DFT results

product complex of the gas-phase reaction Hf(CH3O)(MeCp)2(CH3) + B(OH)(OSiH3)2 → Hf(OB(OSiH3)2)(MeCp)2(CH3) + CH3OH, singlet; second reactant: a molecular model of boron's hydroxyl; surface modeled: silica by ωB97X-D3(BJ) -> H-O distance (bond that the reaction forms) 0.97 Å, H-O Mayer bond order (bond that the reaction forms) 0.94
intermediate of the gas-phase silylation Ir(acac)(CO)2 + SiH2Cl2 → Ir(SiHCl2)(CO)2 + Hacac, singlet, whose only reacting bonds are the old Ir-O and the new Ir-Si; Hacac: acetylacetone (enol), acac: acetylacetonate by ωB97X-D3(BJ) -> H-O distance (bond that the reaction forms) 2.56 Å, H-O Mayer bond order (bond that the reaction forms) 0.00
reactant-side complex of the vapor-phase reaction between MoO2Br2 and SiH3OH that produces MoO(OSiH3)(OH)Br2, singlet; second reactant: a molecular model of a lone silanol, in its smallest model; surface modeled: silica by ωB97X-D3(BJ) -> H-O distance (bond that the reaction breaks) 0.97 Å, H-O Mayer bond order (bond that the reaction breaks) 0.92, Mo-O distance (bond that the reaction forms) 2.37 Å, Mo-O Mayer bond order (bond that the reaction forms) 0.20, H-O distance (bond that the reaction forms) 3.34 Å, H-O Mayer bond order (bond that the reaction forms) 0.00
product complex of the gas-phase silylation Cu(dmap)2 + SiH4 → Cu(SiH3)(dmap) + Hdmap, doublet; Hdmap: 1-dimethylamino-2-propanol, dmap: 1-dimethylamino-2-propoxide by ωB97X-D3(BJ) -> H-O distance (bond that the reaction forms) 0.97 Å, H-O Mayer bond order (bond that the reaction forms) 0.94
gas-phase reaction CH3CH2OH + SiCl(OSiH3)3 → HCl + Si(OSiH3)3(OCH2CH3), second reactant: a molecular model of a chloride; surface modeled: silica by ωB97X-D3(BJ) -> H-O distance (reacting bond in the first reactant) 0.96 Å, H-O Mayer bond order (reacting bond in the first reactant) 0.98, Si-Cl distance (reacting bond in the second reactant) 2.06 Å, Si-Cl Mayer bond order (reacting bond in the second reactant) 1.12, Hirshfeld charge on the Si at the reaction site in the second reactant 0.57 e
gas-phase reaction Al(CH3CH(CH3)O)(CH3)2 + B(OH)(OSiH3)2 → Al(OB(OSiH3)2)(CH3)2 + CH3CH(CH3)OH, second reactant: a molecular model of boron's hydroxyl; surface modeled: silica by ωB97X-D3(BJ) -> H-O distance (new bond in the second product) 0.96 Å, H-O Mayer bond order (new bond in the second product) 0.98
reactant complex for the gas-phase reaction of MoOF4 with Si(OH)(OSiH3)3 to form Mo(OSi(OSiH3)3)(OH)F4, singlet; second reactant: a molecular model of a lone silanol; surface modeled: silica by ωB97X-D3(BJ) -> H-O distance (bond that the reaction breaks) 0.97 Å, H-O Mayer bond order (bond that the reaction breaks) 0.91, Mo-O distance (bond that the reaction forms) 2.18 Å, Mo-O Mayer bond order (bond that the reaction forms) 0.36, H-O distance (bond that the reaction forms) 2.49 Å, H-O Mayer bond order (bond that the reaction forms) 0.00